Ga4B2N4AsP (Cm) / WC (remark: doubtful: it includes the strain energy of another functional's geometry) / ΔE_mix vs. Imm2 Ga2BN2P and Imm2 Ga2BN2As: 1.347 meV atom⁻¹